Computed values

TiN (100), bare, reaction Mo(cht)(CO)3 → Mo(cht)(CO)2* + CO* (Mo(cht)(CO)3 = tricarbonyl(cycloheptatriene)molybdenum) at a full inhibitor layer of pyridine (bound by pyridine → C5H4N* + ½ H2; 4.5 per nm²), 1.78 nm² cell, gas at 10 Pa | transition-state theory on rev-vdW-DF2//r2SCAN+rVV10 (remark: not checked against measurements; from a constrained structure, not a true saddle; its electronic state is in doubt; with estimated vibrations) | log10 of the surface reaction rate constant relative to the adsorbed state, k in s⁻¹, T = 250 °C -56.3
amorphous SiO2 with 4.1 OH/nm², reaction O-H* + Y(MeCp)3 → O-Y(MeCp)2* + MeCpH (Y(MeCp)3 = tris(methylcyclopentadienyl)yttrium), 1.45 nm² cell, gas at 10 Pa | transition-state theory on r2SCAN+rVV10 (remark: this method missed its lab check on sticking probabilities; one patch of a glass that a learned potential made; the slab has a lower form) | log₁₀ of the net reaction rate per surface site (s⁻¹) at 150 °C, side reactions ignored 4.2 | log₁₀ of the net reaction rate per surface site (s⁻¹) at 250 °C, side reactions ignored 4.1 | log₁₀ of the net reaction rate per surface site (s⁻¹) at 350 °C, side reactions ignored 3.9 | log₁₀ of the net reaction rate per surface site (s⁻¹) at 450 °C, side reactions ignored 3.4
(110) face of molybdenum with a half monolayer of atomic oxygen adsorbed in threefold hollow positions (2×1 periodicity), reaction HfCl4 → HfCl3* + Cl* at a full inhibitor layer of (dimethylamino)trimethylsilane (bound by SiMe3(NMe2) → SiC3H9* + C2H6N*; 1.1 per nm²), less one molecule per cell,, 1.82 nm² cell | optB88-vdW//r2SCAN+rVV10 (remark: not checked against measurements) | energy change of reaction from isolated reactants to adsorbed products -2.46 eV
Si(100)-2×1 fully covered by H–Si–Si–NH2 dimers with the same orientation along the row, reaction N-H* + MoCl5 → N-MoCl4* + HCl, 1.18 nm² cell, gas at 10 Pa | transition-state theory on r2SCAN+rVV10 (remark: this method missed its lab check on sticking probabilities; a higher saddle may lie on the way; the saddle covers only part of the step; the saddle may be that of another motion) | log10 of the fraction of impinging molecules that react at 250 °C 0.0
amorphous Al2O3 with 7.2 F per nm², reaction [C6H6N]H* + Ru(EtCp)2 → [C6H6N]Ru(EtCp)* + EtCpH (Ru(EtCp)2 = bis(ethylcyclopentadienyl)ruthenium) at a full inhibitor layer of aniline (bound by aniline → aniline*; 0.9 per nm²), 1.11 nm² cell, gas at 10 Pa | transition-state theory on r2SCAN+rVV10 (remark: not checked against measurements; an unconfirmed saddle; one patch of a glass that a learned potential made; the slab has a lower form; with estimated vibrations) | Arrhenius activation energy of the reaction from the adsorbed state at 250 °C 2.02 eV | log10 of the frequency factor for reaction of the adsorbed molecule in s⁻¹ at 250 °C 13.5 | log10 of the surface reaction rate constant relative to the adsorbed state, k in s⁻¹, T = 250 °C -5.9 | base-10 logarithm of the reverse rate coefficient in s⁻¹ at 250 °C 7.7 | log10 of the fraction of impinging molecules that react at 250 °C -16.8
amorphous HfO2 with 6.7 OH per nm², reaction [C3H7O]* + Hf(NMe2)4 → NMe2* + [C3H7O]Hf(NMe2)3 (Hf(NMe2)4 = tetrakis(dimethylamido)hafnium) at a full inhibitor layer of isopropanol (bound by iPrOH + OH* → C3H7O* + H2O; 5.0 per nm²), less one molecule per cell,, 1.19 nm² cell, gas at 10 Pa | transition-state theory on rev-vdW-DF2//r2SCAN+rVV10 (remark: not checked against measurements; an unconfirmed saddle; one patch of a glass that a learned potential made; with estimated vibrations) | log₁₀ of the net reaction rate per surface site (s⁻¹) at 150 °C, side reactions ignored -38.6 | log₁₀ of the net reaction rate per surface site (s⁻¹) at 250 °C, side reactions ignored -32.7 | log₁₀ of the net reaction rate per surface site (s⁻¹) at 350 °C, side reactions ignored -28.7
OH-terminated a-MoO3 (4.1 OH/nm²) as a model for molybdenum native oxide, MoO2Cl2 adsorbed on a full inhibitor layer of acetic acid (bound by AcOH + OH* → C2H3O2* + H2O; 4.1 per nm²), 1.46 nm² cell | optB88-vdW//r2SCAN+rVV10 (remark: not checked against measurements; a structure isn't fully relaxed; one patch of a glass that a learned potential made; the reference layer relaxed to a lower form) | molecular adsorption energy (negative if bound) -0.80 eV
bare C54-TiSi2(001), H2 adsorbed on a full inhibitor layer of bis(dimethylamino)dimethylsilane (bound by SiMe2(NMe2)2 → SiC4H12N* + C2H6N*; 1.3 per nm²), 1.57 nm² cell | r2SCAN+rVV10 (remark: this method missed its lab check on layers' densities and losses; the slab has a lower form) | molecular adsorption energy (negative if bound) -0.29 eV
bare Mo(110) versus hydroxylated wurtzite ZnO(0001), with 5.6 bridging OH per nm², initial uptake of MoCl5 with no inhibitor, precursor at 10 Pa | transition-state theory on optB88-vdW//r2SCAN+rVV10 (no better than guessing on published processes) (remark: r2SCAN+rVV10 missed its lab check on sticking probabilities; first steps on ideal surfaces, not a film's selectivity; this approach missed its lab check on selectivity; uptake on Mo(110) may be too high; uptake on ZnO may be too high) | log10(R_Mo(110)/R_ZnO) for uptake at 250 °C 0.0 | log10(R_Mo(110)/R_ZnO) for uptake at 400 °C 0.0 | log10(R_Mo(110)/R_ZnO) for uptake at 550 °C 0.0
adsorbate-free (111) surface of CoSi2 whose outermost trilayer is Si-Co-Si, reaction [C6H5N]H* + HfCl4 → [C6H5N]HfCl3* + HCl at a full inhibitor layer of aniline (bound by aniline → C6H6N* + H*; 3.6 per nm²), 1.10 nm² cell, gas at 10 Pa | transition-state theory on optB88-vdW//r2SCAN+rVV10 (remark: not checked against measurements; from a constrained structure, not a true saddle; other bonds change too; the true top may be higher; with estimated vibrations) | log₁₀ of the net reaction rate per surface site (s⁻¹) at 150 °C, side reactions ignored -10.8 | log₁₀ of the net reaction rate per surface site (s⁻¹) at 250 °C, side reactions ignored -8.7 | log₁₀ of the net reaction rate per surface site (s⁻¹) at 350 °C, side reactions ignored -7.3
β-Si3N4(0001) with mixed OH/NH termination (6.0 and 6.0 groups per nm², respectively), reaction Mo(PhEt)2 → Mo(PhEt)* + PhEt (Mo(PhEt)2 = bis(ethylbenzene)molybdenum), 1.50 nm² cell, gas at 10 Pa | transition-state theory on ωB97M-V//r2SCAN+rVV10 (remark: r2SCAN+rVV10 missed its lab check on sticking probabilities; a higher saddle may lie on the way; a lower path may exist; an upper limit; the slab has a lower form; with estimated vibrations) | Arrhenius activation energy of the reaction from the adsorbed state at 250 °C 2.40 eV | log10 of the surface reaction rate constant relative to the adsorbed state, k in s⁻¹, T = 250 °C -10.3 | log10 of the fraction of impinging molecules that react at 250 °C -19.7
bare Cu(100), bis(ethylcyclopentadienyl)ruthenium adsorbed on a full inhibitor layer of (dimethylamino)trimethylsilane (bound by SiMe3(NMe2) → SiC5H14N* + ½ H2; 2.0 per nm²), less one molecule per cell,, 1.01 nm² cell | optB88-vdW//r2SCAN+rVV10 (remark: not checked against measurements; crowded by its periodic images) | molecular adsorption energy (negative if bound) -1.19 eV
disordered RuO2 layer on Ru(0001), with 3.8 OH per nm² (a model of ruthenium's native oxide), reaction Ru(tmm)(CO)3 → Ru(tmm)(CO)2* + CO (Ru(tmm)(CO)3 = tricarbonyl(trimethylenemethane)ruthenium) at a full inhibitor layer of butanethiol (bound by BuSH + OH* → C4H9S* + H2O; 3.8 per nm²), less one molecule per cell,, 1.57 nm² cell, gas at 10 Pa | transition-state theory on r2SCAN+rVV10 (remark: not checked against measurements; a spectator ligand has slipped on or left its metal; an unconfirmed saddle; one patch of a glass that a learned potential made; the reference layer relaxed to a lower form; with estimated vibrations) | log10 of the frequency factor for reaction of the adsorbed molecule in s⁻¹ at 250 °C 12.8
W(110), with half a layer of O in threefold hollows (2×1), bis(cyclopentadienyl)ruthenium adsorbed, 1.13 nm² cell | r2SCAN+rVV10 | nearest-neighbor distance from the molecule's C to surface W 3.30 Å | adsorbate net charge from Bader analysis 0.08 e
clean (111) surface of platinum, reaction Hf(NMe2)4 → C8H23HfN4* + H* (by C-H scission; Hf(NMe2)4 = tetrakis(dimethylamido)hafnium) at a full inhibitor layer of acetic acid (bound by AcOH → C2H3O2* + ½ H2; 7.2 per nm²), less one molecule per cell,, 1.67 nm² cell | rev-vdW-DF2//r2SCAN+rVV10 (remark: not checked against measurements; a product has no bond to the surface, and might desorb) | energy change of reaction from isolated reactants to adsorbed products 0.29 eV
Ru(0001)-(2×2)-O (0.25 ML, hcp sites), tricarbonyl(trimethylenemethane)ruthenium adsorbed on a full inhibitor layer of (dimethylamino)trimethylsilane (bound by SiMe3(NMe2) → SiC3H9* + C2H6N*; 1.1 per nm²), less one molecule per cell,, 1.76 nm² cell, gas at 10 Pa | transition-state theory on r2SCAN+rVV10 (remark: not checked against measurements; with estimated vibrations) | log10 θ_mol,eq (fractional, non-reactive) at 250 °C 0.0